Calculations on a neutral Ti vacancy in Ti2ZnAl in P4/mmm (32-atom cell, from the pure elements) with r²SCAN+D3(BJ)-ATM yield a defect formation energy of 2.13 eV. With r2SCAN, we obtain for a Si-on-In substitution (Si_In) (site 2 of 2) in In₄Ag₁₅Au in No. 123 (1 in 8) (remark: doubtful: the cell, or its vacuum, may be too small for this result) a mean distance from the doped site to its 12 nearest neighbours of 2.889 Å. With r2SCAN, we obtain for RhMnBaAsP in No. 20 a density of states within about 0.4 eV of the Fermi level of 0.587 states/eV per atom. With TM, we obtain for the (001) surface of NbCoSi in P4/nmm (18.5 Å film) a surface energy of 2.86 J/m².